According to rMS-RPBEl, As_S in ordered KLiS0.5Se0.5 [P4mm] (1-in-4 replacement) has a theoretical widest gap in the density of states around EF of 2.273 eV and a theoretical E_LUMO − E_HOMO of 0.298 eV.

According to SCAN, As_N (site 3 of 3) in Mg3MoN4 [Pmn21] (1-in-16 replacement) has a theoretical widest gap in the density of states around EF of 2.368 eV and a theoretical E_LUMO − E_HOMO of 2.368 eV.

According to vdW-DF-cx+U, Hg_Zn in hexagonal ZnTiO3 (1-in-8 replacement) has a theoretical widest gap in the density of states around EF of 3.112 eV and a theoretical E_LUMO − E_HOMO of 3.112 eV. Measurements on undoped ZnTiO3 (R-3) find a band gap of 3.06 eV.

According to HSE12, a neutral Ga vacancy (site 3 of 3) in Ga3AlP4 [P-1] (32-atom cell) (remark: doubtful: a missing or small moment may come from starting with too little spin, or none) has a theoretical widest gap in the density of states around EF of 0.284 eV, a theoretical E_LUMO − E_HOMO of 0.000 eV, a net spin magnetisation per cell of 0.000 μB and a maximum local spin moment of 0.000 μB.

At the HSE level, V_Sb^× (site 3 of 3) in a sheet of Sb6STe8 (30 atoms per supercell) shows a theoretical widest gap in the density of states around EF of 1.147 eV and a theoretical E_LUMO − E_HOMO of 0.000 eV.

At the r²SCAN+D3(BJ) level, Cd3HgS2Te2 [Amm2] shows a theoretical widest gap in the density of states around EF of 0.493 eV and a theoretical E_LUMO − E_HOMO of 0.493 eV.

At the HSE level, chalcopyrite MgGeP2 shows a theoretical widest gap in the density of states around EF of 2.149 eV and a theoretical E_LUMO − E_HOMO of 2.149 eV. In the lab, MgGeP2 (sphalerite, F-43m) shows a band gap of 2.0 eV.

At the HSE level, V_Hg^× in ordered Mg0.5Hg0.5S [I-42d] (40 atoms per supercell) shows a theoretical widest gap in the density of states around EF of 1.923 eV, a theoretical E_LUMO − E_HOMO of 0.000 eV, a net spin magnetisation per cell of 2 μB and a maximum local spin moment of 0.291 μB.

At the DD-r²SCANH level, Y_Ba (site 1 of 2) in Ba2ZnO3 [C2/c] (1-in-8 replacement) shows a theoretical widest gap in the density of states around EF of 3.512 eV and a theoretical E_LUMO − E_HOMO of 0.000 eV.

According to GGA-PBEsol, ordered Mg0.5Cd0.25Hg0.25Te [I-4] has a theoretical widest gap in the density of states around EF of 1.069 eV and a theoretical E_LUMO − E_HOMO of 1.069 eV.

At the r²SCAN level, Ga_Ge in PdGeSe3 [C2/m] (1-in-6 replacement) shows a theoretical widest gap in the density of states around EF of 0.893 eV and a theoretical E_LUMO − E_HOMO of 0.000 eV.

According to TASK, RaSrBr4 [R-3m] has a theoretical widest gap in the density of states around EF of 7.017 eV and a theoretical E_LUMO − E_HOMO of 7.017 eV.

According to HSE, Se_I (site 2 of 2) in a sheet of Bi2STeI2 (1-in-12 replacement) has a theoretical widest gap in the density of states around EF of 2.064 eV and a theoretical E_LUMO − E_HOMO of 0.000 eV.

According to GGA-PBEsol, Mo_Te (site 2 of 5) in Ga7Te10 [R32] (1-in-20 replacement) has a theoretical widest gap in the density of states around EF of 0.389 eV and a theoretical E_LUMO − E_HOMO of 0.389 eV.

According to GW (G₀W₀@r²SCAN), HgZn5SeTe5 [Cm] has a theoretical widest gap in the density of states around EF of 1.460 eV and a theoretical E_LUMO − E_HOMO of 1.460 eV.

According to r²SCAN, TiGeO4 [P21212] has a theoretical widest gap in the density of states around EF of 2.570 eV and a theoretical E_LUMO − E_HOMO of 2.570 eV.

At the AM05 level, ordered Ge0.5Si0.5O2 [Cmmm] shows a theoretical widest gap in the density of states around EF of 3.300 eV and a theoretical E_LUMO − E_HOMO of 3.300 eV.

According to PBEsol0, InGa6AlSb8 [P1] has a theoretical widest gap in the density of states around EF of 1.196 eV and a theoretical E_LUMO − E_HOMO of 1.196 eV.

At the r²SCAN level, LaAlO3 [Imma] shows a theoretical widest gap in the density of states around EF of 4.234 eV and a theoretical E_LUMO − E_HOMO of 4.234 eV. In the lab, LaAlO3 (amorphous) shows a band gap of 5.6 eV.

At the r²SCAN level, ordered Cs0.5Rb1.5CdSn [Pm] shows a theoretical widest gap in the density of states around EF of 0.391 eV and a theoretical E_LUMO − E_HOMO of 0.391 eV.

According to r²SCAN, V_O^× in BaAu2O2 [I41/amd] (30 atoms per supercell) has a theoretical widest gap in the density of states around EF of 1.849 eV and a theoretical E_LUMO − E_HOMO of 1.849 eV.

At the HSE level, Cl_Se in RbFeSe2 [C2/c] (1-in-16 replacement) shows a theoretical widest gap in the density of states around EF of 2.101 eV, a theoretical E_LUMO − E_HOMO of 2.101 eV, a net spin magnetisation per cell of 1 μB and a maximum local spin moment of 3.780 μB.

At the DD-PBE0 level, Ga2AlPSb2 [I-4m2] shows a theoretical widest gap in the density of states around EF of 0.895 eV and a theoretical E_LUMO − E_HOMO of 0.895 eV.

At the GGA-PBEsol level, Mg_Ca (6-fold site) in Ca4PdO6 [R-3c] (1-in-16 replacement) shows a theoretical widest gap in the density of states around EF of 1.954 eV and a theoretical E_LUMO − E_HOMO of 1.954 eV.